Within r2SCAN meta-GGA, AlP (F-43m) with O on 3.12% of the P sites (7.6×10²⁰ cm⁻³) (periodic array of neutral dopants, at the undoped r2SCAN lattice, site symmetry 3m, no spin-orbit coupling) (remark: not checked against measurements) is found to have a shift due to doping of the lowest-lying minority-spin state of the split conduction band minimum (CBM) of -0.230 eV, a spectral wt. (lowest CB-edge sublevel, minority spin) of 21 %, a doping-induced shift of the second-lowest level of the split conduction band edge (minority spin) of 0.044 eV, a spectral weight of the second-lowest-energy component of the split conduction band minimum in the minority-spin channel of 65 %, a third-lowest conduction band edge sublevel shift on doping (minority spin) of 0.483 eV and a minority-spin spectral weight of the third-lowest level of the split bottom of the conduction band of 12 %.